Calculated properties

Q: What does LDA give for Sc3GaN (scandium gallium nitride) [Pm-3m]?
A: The N(E) within ~0.4 eV of E_F is 0.411 states/eV per atom.

Q: What does PBEsol give for Ni3PtN [Pm-3m]?
A: The N(E) within ~0.4 eV of E_F is 1.399 states/eV per atom.